Calculated properties

- TaSnTe4 (space group P2/m): PW91 (remark: doubtful: it includes the strain energy of another functional's geometry) formation energy -0.21 eV/atom
- In3AlO6 (space group R32, no. 155), ordered R3 structure with 38% unlike-atom pairs: GGA-PBE formation energy -1.88 eV/atom
- Ag2ZnSnTe4 (space group Ama2): GGA-PBEsol formation energy -0.11 eV/atom
- AlBP2 (space group R3m, no. 160): GGA-PBE formation energy -0.26 eV/atom
- HfZrN2 (space group P4/mmm): SCAN (remark: doubtful: it includes the strain energy of another functional's geometry) formation energy -1.97 eV/atom
- ZrCo6Ge3Si3 (space group P-6m2): r²SCAN formation energy -0.30 eV/atom
- PtCuAl (space group P3m1, no. 156): GGA-PBEsol formation energy -0.35 eV/atom
- Ti3Ta3Al2C4 (space group P3m1, no. 156): r²SCAN formation energy -0.83 eV/atom
- CuBiF4 (space group Cmmm): SevenNet-l3i5 (machine-learned potential) (remark: doubtful: it relaxed to a cell whose proportions differ from the given one's by over 8%) formation energy -1.89 eV/atom
- WNbCN (space group Pm, no. 6): GGA-PBEsol formation energy -0.41 eV/atom
- AuAl (space group R-3m): SevenNet-0 (machine-learned potential) formation energy -0.36 eV/atom [experiment: AuAl (phase not stated): formation enthalpy = -77.4 kJ/mol, or -0.401 eV/atom (assumed ordered)]
- SnGeSi2O8 (space group P3m1): GGA-PBE formation energy -2.05 eV/atom
- Ta4Co7Cu (space group C2/m, no. 12): AM05 formation energy -0.23 eV/atom
- Mo3O (space group P-31c, no. 163): MS2 (remark: doubtful: it includes the strain energy of another functional's geometry) formation energy -0.26 eV/atom
- HfZrNi2Al2 (space group P-62m, no. 189): GGA-PBEsol formation energy -0.66 eV/atom
- Ru2CoNi (space group P3m1, no. 156): r²SCAN (remark: doubtful: it includes the strain energy of another functional's geometry) formation energy 0.14 eV/atom